{"compound": "amorphous In-Ga-Zn oxide (In:Ga:Zn = 3:2:1)", "system": "In atom (bonded to 6 O; 3.70 Å from the defect) at an O vacancy (charge 0; the missing O was bonded to 1 In, 1 Ga and 1 Zn; nearest metals In at 1.8 Å, Ga at 2.5 Å, Zn at 2.6 Å, Zn at 2.7 Å and In at 3.3 Å)", "method": "r2SCAN", "remark": "such values missed their lab check, which had only other elements; a learned potential made the glass; it may ionize in a larger cell", "quadrupole coupling C_Q of ¹¹⁵In [MHz]": -61, "field-gradient asymmetry η": 0.31}